Simulation summary

At the r²SCAN + SOC level, potassium calcium beryllium fluoride (KCaBeF5) [C2/c] shows a valence spin splitting of 0.00 meV, a valence spin splitting coefficient α of 0.00 eV Å, a conduction spin splitting of 0.00 meV and a conduction spin splitting coefficient α of 0.00 eV Å.
According to r²SCAN + SOC, SrN3F [P21/m] has a valence spin splitting of 0.00 meV, a valence spin splitting coefficient α of 0.00 eV Å, a conduction spin splitting of 0.00 meV and a conduction spin splitting coefficient α of 0.00 eV Å.
According to r²SCAN + SOC, ZnCaP2O7 [P21/c] has a valence spin splitting of 0.00 meV, a valence spin splitting coefficient α of 0.00 eV Å, a conduction spin splitting of 0.00 meV and a conduction spin splitting coefficient α of 0.00 eV Å.
At the r²SCAN + SOC level, Sc2O2Te [I4/mmm] shows a valence spin splitting of 0.00 meV, a valence spin splitting coefficient α of 0.00 eV Å, a conduction spin splitting of 0.00 meV and a conduction spin splitting coefficient α of 0.00 eV Å.